Calculated properties

WMo3S8 in Pmm2, neutral W-on-Mo antisite (site 3 of 3), 24-atom cell, from the pure elements by PET-OMat-S+D3(BJ) (machine-learned potential) => E_f 0.18 eV
tetragonal CoNi3 in I4/mmm, no. 139, neutral Ni vacancy (site 2 of 2), supercell of 32 atoms, under nickel-rich conditions by PBEsol => E_f 1.86 eV
monoclinic Nb2Mo4IrPt in Pm, no. 6, neutral Mo on the Nb site (site 2 of 2), supercell size: 32 atoms, reference: pure elements by r²SCAN+D3(BJ) (remark: doubtful: it includes the strain energy of another functional's geometry) => E_f 0.60 eV
phenacite-type Ge3N4, neutral Ge vacancy, supercell of 28 atoms, under germanium-rich conditions by rSCAN (remark: doubtful: it includes the strain energy of another functional's geometry) => E_f 9.35 eV